PBEsol run on GaAl₂BN₄ (space group I4̄), ε_biax = -1% in the (001) plane finished: out-of-plane strain normal to (001) = 1.020 %